Formula & Symmetry & System & observed & Functional & Result \\
\hline
Ti$_{2}$Fe$_{3}$Pt$_{3}$ & No. 47 & - & - & PBEsol+DMFT & maximum dynamically screened moment of a d shell in the paramagnetic state 1.805 μB; instantaneous d-shell moment (maximum over sites) 2.340 μB; quasi-particle mass in units of the bare band mass 2.961 \\
LiNbO3-type ZnTiO$_{3}$ & - & - & ZnTiO3 (R-3): formation enthalpy = -309.1 kcal/mol (298 K) & RPA@r2SCAN & formation enthalpy -2.60 eV atom⁻¹ \\
BSe & - & 2D sheet, parallel bilayer, Se-on-B stacking & - & r2SCAN+rVV10 & EA 3.02 eV \\
HfZrInN & No. 10 & 1/1 superlattice & - & DFT-PBEsol & DOS within ~0.4 eV of E$_{F}$ 0.390 states/eV per atom \\
Ir3Rh3Sn2 & R-3m & 2 + 2 superlattice & - & OFR2 & DOS within ~0.4 eV of E$_{F}$ 1.036 states/eV per atom \\
Hg$_{2}$Cd$_{2}$S$_{2}$TeSe & No. 160 & 1/1 superlattice & - & Stillinger-Weber (force field) & elastic stiffness constant C$_{44}$ 22.10 GPa; maximum phonon frequency at Γ (simulation cell) 353.7 1/cm; Poisson's ratio (Hill) 0.309; speed of sound (longitudinal, polycrystalline) 3.563 km/s; S-wave velocity of the polycrystalline material 1.872 km/s; Debye temperature Θ$_{D}$ from the average sound velocity 205.8 K \\
ScCo$_{2}$AlGa & No. 67 & 2/2 superlattice & - & PET-OMat-S (machine-learned potential) & formation enthalpy -0.30 eV atom⁻¹ \\
Ce$_{2}$AgAuGe$_{2}$ & No. 156 & 1/1 superlattice & - & DFT-PBEsol & formation enthalpy -0.61 eV atom⁻¹ \\